Simulation summary

Compound & Symmetry & Case & Theory & Remark & Surface energy σ [J/m2] \\
\hline
SnPb$_4$S$_5$ (100) & I4/m & 18.6 Å thin film & r2SCAN & doubtful: the cells may differ in a second way, such as a distortion that only some of them made, so their differences needn't come from the stated change & 0.25 \\
PtPd$_3$Ge$_2$ (001) & C2/c & 7.6 Å thin film & HSEsol & doubtful: it includes the strain energy of another functional's geometry & 1.45 \\
InMgLi$_2$ (110) & Fm$\bar{3}$m & 11.7 Å thin film & HSE06 & doubtful: it includes the strain energy of another functional's geometry & 0.70 \\
BiInMg$_2$ (100) & Pmmn & 10.6 Å thin film & rev-vdW-DF2 & doubtful: it includes the strain energy of another functional's geometry & 0.41 \\
CaRb$_2$Cl$_2$I$_2$ (100) & I4/mmm & 13.3 Å thin film & HSE06 & - & 0.18 \\
SrMgH4 & Cmc21 & (010) surface, 19.9 Å film & HSE06 & - & 0.33 \\
AlAg$_5$ (10$\bar{1}$0) & P$\bar{6}$2m & 8.6 Å thin film & PBEsol & - & 1.20 \\
VTi$_2$Ge$_2$ (101) & P4/mbm & 7.7 Å thin film & PET-OMat-S (machine-learned potential) & - & 1.98 \\
InGa3AsSb3 & Cm & (010) surface, 5.5 Å film & PBEsol & - & 0.28 \\
PdK$_2$Te$_2$ (100) & Immm & 12.0 Å thin film & HSE06 & doubtful: it includes the strain energy of another functional's geometry & 0.56 \\
Mn2Fe & C2/m & (100) surface, 17.3 Å film & r2SCAN & doubtful: it includes the strain energy of another functional's geometry & 3.56 \\
Zn$_3$LaSi (100) & I4mm & 8.3 Å thin film & vdW-DF2 & doubtful: it includes the strain energy of another functional's geometry & 1.04 \\
HgTlLiTe$_2$ (110) & C2/m & 8.6 Å thin film & HISS & doubtful: it includes the strain energy of another functional's geometry & 0.24 \\
PbPo (110) & Fm$\bar{3}$m & 9.3 Å thin film & PET-MAD-S 1.6 (machine-learned potential) & - & 0.19 \\
AlIn$_3$Pd$_4$ (110) & P4/mmm & 6.6 Å thin film & SevenNet-0 (machine-learned potential) & - & 0.70 \\
HfRuSi & Pnma & (100) surface, 15.9 Å film & HSE06 & doubtful: it includes the strain energy of another functional's geometry & 2.92 \\